Calculated properties

Compound, Case, Method, Remark, Rhodium-carbon distance in the activated complex (bond being broken) [Å], "Imaginary frequency of the transition state (magnitude, rigid slab) [cm^-1]", net atomic Bader charges summed over the adsorbate in the transition state [e], ΔZPE‡ (forward) [eV]
reaction Rh(C2H4)2(Cp)* → Rh(C2H4)(Cp)* + C2H4* on Rh(211) precovered with 7.9 NH per nm², periodic surface cell of 1.78 square nanometres, rev-vdW-DF2, "the layer rearranges into a higher form than its reference, and a lower one may exist", 2.36, 105, -0.42, -0.11